1. gaseous RhI2, name: rhodium diiodide: r²SCAN-D4//ωB97X-D3(BJ) (remark: a ground state's spin is unsure) electronic energy of the doublet relative to the quartet 0.20 eV
2. aqueous cleavage of the Si-Si bond of SiF-Si across the dimer of a nine-atom cage cut from Si(100) and capped with H (a cluster model of silicon) by HF, plus 3 explicit H2O, etchant conc. 1 M, proceeding associatively: PBE0-D3(BJ)/SMD//B3LYP-D4 (remark: this method missed its lab check) Gibbs energy of the reactant complex relative to the separated reactants (25 °C) 28.4 kJ/mol, Gibbs energy of the first transition state relative to the separated reactants (Si-F forms and H transfer, 25 °C) 56.4 kJ/mol, Gibbs energy of the first intermediate relative to the separated reactants (adduct, 25 °C) 49.9 kJ/mol, Gibbs energy of the second transition state relative to the separated reactants (Si-Si breaks, 25 °C) 74.3 kJ/mol, Gibbs energy of the second intermediate relative to the separated reactants (with the bond broken and a new group on the center, 25 °C) 67.8 kJ/mol, Gibbs energy of the product complex relative to the separated reactants (25 °C) -46.3 kJ/mol
3. amorphous InGaZnO_x (In/Ga/Zn molar ratio 1/1/2), O atom (bonded to 1 In, 1 Ga and 2 Zn at 1.93 to 2.19 Å), melt-quench model no. 3, without defects: HSE06 on r²SCAN geometries (remark: such values missed their lab check; a learned potential made the glass) quadrupole coupling C_Q of ¹⁷O 2.55 MHz
4. cyclo[C(CHCH2)CHCHCHCH] adsorbed on Ru(10-11): rev-vdW-DF2 shortest bond from adsorbate C to surface Ru 2.12 Å, longest C-C bond length within the adsorbate 1.48 Å
5. breaking of the silicon-silicon bond in Si(SiH3)2(OH)-SiH3 (a molecular model of silicon) by the HF2⁻ ion in water, no further explicit waters, etchant at 1 mol/L, associative path: B3LYP-D4/C-PCM (remark: this method missed its lab check; with so few waters the separated reactants lie too high, so the etchant seems too reactive) Gibbs energy rise at 25 °C (between the two points that set ωB97M-V's barrier) 81.9 kJ/mol
6. amorphous InGaZnO4, O atom (neighbours Ga at 1.94 Å (which has 4 O), In at 2.25 Å (4 O), In at 2.27 Å (4 O), In at 2.27 Å (6 O); 2.82 Å from the defect) at an O vacancy (charge +1; the missing O was bonded to 2 In and 1 Zn; nearest metals In at 1.9 Å, In at 2.2 Å, Zn at 2.5 Å, Ga at 3.4 Å and Ga at 3.6 Å): HSE06 on r²SCAN geometries (remark: not checked against measurements; a learned potential made the glass; this form is never the stable one in HSE06) isotropic ¹⁷O hyperfine coupling -134 MHz, principal ¹⁷O hyperfine value (smallest in size) -109 MHz, principal ¹⁷O hyperfine value (middle in size) -110 MHz, principal ¹⁷O hyperfine value (largest in size) -184 MHz
7. amorphous SiO2 surface bearing 4.1 OH groups per nm², reaction O-H* + Hf(NMe2)4 → O-Hf(NMe2)3* + HNMe2 (Hf(NMe2)4 = tetrakis(dimethylamido)hafnium) at a full inhibitor layer of butyltrihydroxysilane (bound by Si(nBu)(OH)3 + H* → SiC4H11O2* + H2O; 2.8 per nm²), cell footprint 1.45 nm²: r²SCAN+rVV10 (remark: not checked against measurements; an unconfirmed saddle; one patch of a glass that a learned potential made; the slab has a lower form) transition-state energy (relative to the separated reactants) -0.41 eV, activation barrier (from the adsorbed state) 0.98 eV
8. Al(CH3CH(CH2)CH3)3I on the Al termination of Al3Ta(110): RPBE//rev-vdW-DF2 (remark: the same calculation in rev-vdW-DF2 missed its lab check) formation energy (against Al(s), CH4(g), HI(g) and H2(g)) 8.48 eV
9. cubic boron monoarsenide, point defect Si_i, charge +2, defect conc. 1E20 cm-3, w/o free-carrier scattering: PBEsol (partly with r²SCAN force constants) + T-matrix and Boltzmann transport (remark: the same calculation in r2SCAN missed its lab check on dopants that give free carriers; from a small supercell, whose images affect the defect strongly) reduction of the lattice thermal conductivity at 300 K 89 %, added thermal resistivity at 300 K 6.7 m K/kW
10. the reaction SiH2I* → SiHI* + H* on Si-terminated MnP-type RhSi(011) (axes b < a < c): harmonic transition-state theory on optB88-vdW//rev-vdW-DF2 (remark: the same calculation in rev-vdW-DF2 missed its lab check on barriers) log10 of the forward rate constant in s⁻¹ (200 °C) 9.4, log10 of the forward rate constant in s⁻¹ (300 °C) 10.1, log10 of the forward rate constant in s⁻¹ (400 °C) 10.6, log10 of the backward rate constant in s⁻¹ (300 °C, per site at unit coverages) 9.0
11. gaseous WFCl4, name: tetrachlorofluorotungsten: binary-encounter-Bethe (BEB) theory on Hartree-Fock orbitals with an ωB97M-V threshold (remark: not checked against measurements; Hartree-Fock's electronic state may differ from DFT's) total electron-impact ionization cross section at 10 eV 0.0576 Å², total electron-impact ionization cross section at 12 eV 0.202 Å², total electron-impact ionization cross section at 15 eV 1.34 Å², total electron-impact ionization cross section at 20 eV 4.96 Å², total electron-impact ionization cross section at 30 eV 10.3 Å², total electron-impact ionization cross section at 50 eV 14.9 Å²
12. solid In2(tmeda)(Me)6, hypothetical P21/c molecular crystal with 2 formula units in the primitive cell, packing taken from the Ga analog: r²SCAN-D4//rev-vdW-DF2 (remark: the same calculation in rev-vdW-DF2 missed its lab check on differences between like compounds; melting and decomposition are ignored; this method overstates metal-organics' vapor pressures, on average over tenfold; the real compound may be bridged, and far less volatile; a very soft mode may overstate the entropy and pressure) log10 of the vapor pressure in Pa (25 °C) 0.5, log10 of the vapor pressure in Pa (75 °C) 3.1, log10 of the vapor pressure in Pa (125 °C) 5.1, sublimation temperature at a vapor pressure of 1 Torr 327 K